compound	system	method	result
the gas-phase silylation Al(CH3)2Cl + SiH2Cl2 → Al(SiHCl2)(CH3)Cl + CH4	-	ωB97X-D3(BJ)	newly formed Al–Si bond distance in product 1 2.43 Å; Mayer bond index for the Al-Si bond formed in the first product 0.84; Hirshfeld stockholder charge on the first product's aluminum atom 0.48 e; interatomic distance R(H-C) of the newly created bond in the second product 1.10 Å; H–C Mayer bond order in the second product (new bond) 1.00
homogeneous gas-phase silylation step Al(CH3)2Cl + Si2H6 → Al(SiH3)(CH3)Cl + SiH3CH3	-	ωB97X-D3(BJ)	newly formed Al–Si bond distance in product 1 2.43 Å; Mayer bond index for the Al-Si bond formed in the first product 0.93; Hirshfeld stockholder charge on the first product's aluminum atom 0.48 e; interatomic distance R(Si-C) of the newly created bond in the second product 1.87 Å; Si–C Mayer bond order in the second product (new bond) 1.10; q(Si) (Hirshfeld, second product) 0.31 e
gas-phase reaction Al(CH3CH(CH3)O)(CH3)2 + Si(OH)3(Si(OH)3) → Al(Si(OH)3)(CH3)2 + Si(OH)3(OCH(CH3)2)	second reactant: a molecular model of an oxygen vacancy, which is an Si-Si bond; surface modeled: silica	ωB97X-D3(BJ)	newly formed Al–Si bond distance in product 1 2.45 Å; Mayer bond index for the Al-Si bond formed in the first product 0.88; Hirshfeld stockholder charge on the first product's aluminum atom 0.51 e; interatomic distance R(Si-O) of the newly created bond in the second product 1.62 Å; Si–O Mayer bond order in the second product (new bond) 1.20; q(Si) (Hirshfeld, second product) 0.56 e